DFT results

LAK on r2SCAN geometries predicts that an O atom (bonded to 2 Ga and 1 Zn; 3.70 Å from the defect) at an O vacancy holding one H (charge +1; as H on metal; the missing O was bonded to 1 Ga and 3 Zn; nearest metals Ga at 1.9 Å, Zn at 2.1 Å, Zn at 2.7 Å, Zn at 3.3 Å and Zn at 3.4 Å) in low-density a-InGaZnO$_4$ (ρ = 5.53 g/cm³) (remark: such values missed their lab check; a learned potential made the glass) has a quadrupole coupling C_Q of ¹⁷O of 5.31 MHz.